Tl3PO4 (P63): theory against experiment

### Lattice constant c
| source | value | notes |
|---|---|---|
| hybrid DFT (HSE06) | 5.132 Å | calculated |
| DFT (r2SCAN) | 5.088 Å | calculated |
| expt. | 5.112 Å | hexagonal |
| expt. | 5.111 Å | - |

### Lattice constant a
| source | value | notes |
|---|---|---|
| DFT (r2SCAN) | 8.527 Å | calculated |
| hybrid DFT (HSE06) | 8.808 Å | calculated |
| expt. | 8.369 Å | - |
| expt. | 8.355 Å | hexagonal |